First-principles data

## orthorhombic inverse perovskite Sr3SiO
DFT-r2SCAN results
longest distance from Sr to its first shell of neighbours: 2.564 Å

## SrTiN2O8 in C2/c, -3.6% biaxial strain in the (100) plane
DFT-r2SCAN results
longest distance from Sr to its first shell of neighbours: 2.779 Å
strain normal to the (100) plane: 3.147 %

## SrAu2SnSe4 in I222
DFT-r2SCAN results
longest distance from Sr to its first shell of neighbours: 3.188 Å

## P3 Sr1 in C2/m, pressure: 3 GPa
DFT-r2SCAN results
longest distance from Sr to its first shell of neighbours: 3.436 Å
change in volume: -5.130 %

## Sr12Si3GeO4 in Pm, -3% uniaxial strain along [001]
DFT-r2SCAN results
longest distance from Sr to its first shell of neighbours: 2.575 Å
mean transverse strain: 0.625 %

## Mg4 O5 Sr1 in C2/m, +3% isotropic strain within the (001) plane
DFT-r2SCAN results
longest distance from Sr to its first shell of neighbours: 2.469 Å
strain normal to the (001) plane: -4.175 %

## Sr2Zn2As3 in C2/m, -3.6% biaxial strain in the (001) plane
DFT-r2SCAN results
longest distance from Sr to its first shell of neighbours: 3.455 Å
strain normal to the (001) plane: 2.577 %

## Ca2 Mo1 N4 Sr1 in Pmn2_1, pressure: 2 GPa
DFT-HSE06 results
longest distance from Sr to its first shell of neighbours: 2.857 Å
change in volume: -2.585 %

## Se3 Sr1 Zr1 in Pnma, uniaxial strain ε = +1% along [001]
DFT-r2SCAN results
longest distance from Sr to its first shell of neighbours: 3.508 Å
mean transverse strain: -0.342 %

## Al2 Ge2 Sr3 in Immm, -0.75% isotropic strain within the (100) plane
DFT-r2SCAN results
longest distance from Sr to its first shell of neighbours: 3.609 Å
strain normal to the (100) plane: 0.250 %